First-principles data

Mo3Al in Pm-3n, Li-for-Al substitution by optB86b-vdW on r2SCAN geometries (remark: not checked against measurements) → defect formation energy of dissolved Li, chemical potentials fixed by bulk Li and bulk Al 1.97 eV
reactant complex of the gas-phase protolysis NiCp2 + CH3C(O)OH → Ni(CH3C(O)O)Cp + CpH, triplet state by ωB97M-V//ωB97X-D3(BJ) (remark: not checked against measurements) → ΔH_298 with respect to the isolated reactants -18.3 kJ/mol
Ir in Fm-3m, ruthenium atoms randomly occupying iridium lattice sites, N_defects/N_sites = 5.8/100 by DFT (PBEsol) → typical nearest-neighbor distance d(Ru–Ru) 3.45 angstrom, typical separation of Ru from its nearest Ir neighbour 2.69 angstrom, typical nearest-neighbor distance d(Ir–Ir) 2.70 angstrom
gas-phase protolysis MoH2(EtCp)2 + HCOOH → MoH2(EtCp)(HCOO) + EtCpH, EtCpH: 1-ethylcyclopentadiene by ωB97X-D3(BJ) → length of the newly formed Mo–O bond in the first product 2.10 angstrom, Mayer bond index for the Mo-O bond formed in the first product 0.88, Mo Hirshfeld charge (first product) 0.46 e, H-C distance (new bond, second product) 1.11 angstrom, BO_Mayer(H–C) of the new bond in product 2 0.92
wurtzite GaN in P63mc, B on Ga's site next to Li on Ga's site, net spin 1 μB at charge +1 and 0 μB at charge 0, in a metastable form at charge +1 by HSE06 hybrid DFT (remark: the same atoms are lower as another defect; from an extrapolated curve; such values missed their lab check) → reorganisation energy λ for q = +1, starting at the q = 0 equilibrium geometry 0.52 eV, dimensionless Huang–Rhys coupling constant S for the defect relaxing in charge state +1 from its charge 0 geometry 12
wurtzite InN in P63mc, C-for-In substitution, 1E20 defects/cm3 of charge +1, C relaxes away from the ideal site, no phonon scattering by carriers, direction-averaged by HSE06 (partly with r2SCAN force constants) + T-matrix and Boltzmann transport (remark: the same calculation in r2SCAN missed its lab check on dopants that give free carriers; the defect's scattering is probably a little low; from a small supercell, whose images affect the defect strongly; rough, as an atom is too loosely held to be harmonic) → LTC at 300 K with a 20 nm boundary MFP 7.77 W/(m K), LTC at 300 K with a 100 nm boundary MFP 12.8 W/(m K), LTC at 300 K with a 1000 nm boundary MFP 16.5 W/(m K)
Ga-Zn-O in the amorphous phase (Ga:Zn at. ratio 5:1), Zn atom (bonded to 4 O; 3.07 Å from the defect) at interstitial H (charge +1; as a hydroxyl; nearest metals Ga at 2.3 Å, Zn at 2.3 Å, Ga at 2.6 Å, Ga at 2.7 Å and Ga at 2.8 Å) by r2SCAN meta-GGA (remark: not checked against measurements; a learned potential made the glass; includes a lasting rearrangement of the glass; without the cell's charged background, about 0.2 eV higher per unit of positive charge; with the core hole its sign may differ) → initial-state Zn 1s core-level shift (CLS) from the mean Zn binding energy in the defect-free film -0.15 eV, Zn 1s BE shift (initial state only, same atom, defective minus pristine) -0.15 eV
AlN(0001) with OH (θ = 3/4) and H2O (θ = 1/4) coadsorbed on separate top-layer Al atoms, reacted Hf(NMe2)4 (turned into C8H26HfN4 (with H2 from the slab, on O)), coverage = 1.00/nm2 by r2SCAN on r2SCAN+rVV10 geometries (remark: the slab has an unscreened polarization field; the surface is metastable, as it has a lower form; other products may be lower) → ΔE_vac relative to the adsorbate-free surface -1.57 eV